{"formula": "CeRhAuSi", "sg": "Cmcm", "xc": "r2SCAN meta-GGA", "net magnetic moment μ [Bohr magnetons per atom]": 0.00}
{"formula": "Hf5ZrZn6", "sg": "Cmmm, #65", "xc": "r2SCAN meta-GGA", "net magnetic moment μ [Bohr magnetons per atom]": 0.00}